compound; case; functional; remark; Rice-Wang change in the work of separation per solute atom (negative if embrittling) (solute at its most stable site on either fracture surface) [eV]
Mo(N) Σ3 (111)/[1-10] symmetric tilt grain boundary, bcc Mo host with N at the boundary; one solute atom per 0.69 nm²; RPBE; only its sign in r2SCAN was checked against measurements; 0.05